DFT results

crystal, system, theory, remark, result
Si(111) terminated with one H per outermost Si atom, "etch step (*Si)2SiBr2 + Br2(g) → (*Si)SiBr3 + *SiBr (Br2 breaking the Si-Si back bond; once the site has reacted with 1 HBr), in-plane supercell area: 1.15 nm2", r2SCAN+rVV10, -, zero-point energy correction to the pre-reaction adsorption energy 0.01 eV
Si0.5Ge0.5(100)-(2×1) with its dimer atoms each bearing one F, "etch step (*Ge)2SiF2 + F2(g) → (*Ge)SiF3 + *GeF (F2 breaking the Si-Ge back bond; once the site has reacted with 1 F2), initial bond lengths at one Si site: Si–F 1.58 and 1.59 Å, Si–Ge 2.37 and 2.37 Å, cell area 1.22 nm²", r2SCAN+rVV10, one random arrangement of the alloy, "zero-point energy correction to the pre-reaction adsorption energy 0.03 eV; reaction ZPE change, ΔZPE_rxn (product minus separated reactants) 0.07 eV"
adsorbate-free amorphous Al2O3, "ligand transfer O* + BF3 → O-BF2* + F*, which hands F to a top Al atom (originally bonded to 3 O), in-plane supercell area: 1.11 nm2", r2SCAN+rVV10, one patch of a glass that a learned potential made, "zero-point energy correction to the pre-reaction adsorption energy 0.04 eV; reaction ZPE change, ΔZPE_rxn (product minus separated reactants) 0.04 eV"
chlorinated m-HfO2(-111) with 9.2 Cl/nm², "ligand transfer Cl* + Zn(C2H5)2 → C2H5* + ZnCl(C2H5), which hands C2H5 to a top Hf atom (originally bonded to 4 O and 3 Cl), in-plane supercell area: 1.31 nm2", r2SCAN+rVV10, includes the strain of a crowded layer, zero-point energy correction to the pre-reaction adsorption energy 0.03 eV
α-cristobalite SiO2(101) slab with 4.9 single Si–OH groups per square nanometer of surface, "reaction O-AlMe2* + NH2 → O-AlMe(CH2)* + NH3 (hydrogen abstraction by a radical; following O-H* + AlMe3 → O-AlMe2* + CH4; the grafted Al is bonded to one O and one OH of the surface), computational cell spanning 1.63 nm^2", r2SCAN+rVV10, no other adsorption site was searched, ZPE correction to E_ads (before reaction) 0.10 eV
otherwise H-covered (0001) surface of 4H-SiC, "reaction SiCl3CH3(g) → SiCl2CH3* + Cl* (dissociative adsorption) at two neighbouring top atoms (bare Si and bare Si), 0.98 nm² simulation cell", r2SCAN+rVV10, a structure isn't fully relaxed; its electronic state is in doubt, ΔZPE_ads before reaction 0.01 eV
clean InP(001)-2×4 with mixed dimers, "reaction Zn(C2H5)2(g) → ZnC2H5* + C2H5* (dissociative adsorption; ZnC2H5 goes to the P atom and C2H5 to the In atom) at the two atoms of one dimer (bare In and bare P), 2.77 nm² cell", r2SCAN+rVV10, -, ΔZPE_ads before reaction -0.02 eV; difference in zero-point energy between the product and the separated reactants (product minus reactants) 0.01 eV
otherwise H-saturated Ge(110), "reaction PH2C(CH3)3(g) → PH2* + C(CH3)3* (dissociative adsorption) at two bonded surface atoms (bare Ge and bare Ge), 1.36 nm² simulation cell", r2SCAN+rVV10, -, ΔZPE_ads before reaction 0.04 eV; difference in zero-point energy between the product and the separated reactants (product minus reactants) -0.01 eV
"TiN (100) surface, no adsorbates", "etch step NF3(g) → 2 F (each on 1 Ti) + NF (on 2 Ti) (NF3 breaking its N-F bond), in-plane supercell area: 1.16 nm2", r2SCAN+rVV10, -, "zero-point energy correction to the pre-reaction adsorption energy 0 eV; reaction ZPE change, ΔZPE_rxn (product minus separated reactants) -0.02 eV"
clean (001)-oriented slab of monoclinic WO3, "ligand transfer O* + Hhfac → O-H* + hfac*, which hands hfac to a top W atom (originally bonded to 5 O), in-plane supercell area: 1.08 nm2", r2SCAN+rVV10, -, zero-point energy correction to the pre-reaction adsorption energy 0.01 eV
amorphous InGaZnO4 with 6.9 OH/nm², "reaction O-MoO2Cl* + H2O → O-MoO2(OH)* + HCl (co-reactant's ligand exchange; following O-H* + MoO2Cl2 → O-MoO2Cl* + HCl; the grafted Mo is bonded to one O and one OH of the surface), 1.16 nm² simulation cell", r2SCAN+rVV10, one patch of a glass that a learned potential made, "ΔZPE_ads before reaction 0.09 eV; ZPE correction to the reaction energy, separated reactants → separated products -0.05 eV"
clean (10-10)-oriented GaN surface, "reaction SiH4(g) → SiH3* + H* (dissociative adsorption; SiH3 goes to the N atom and H to the Ga atom) at two top atoms that surface each other across a trough (bare Ga and bare N), 1.32 nm² simulation cell", r2SCAN+rVV10, -, ΔZPE_ads before reaction 0.05 eV; difference in zero-point energy between the product and the separated reactants (product minus reactants) 0.05 eV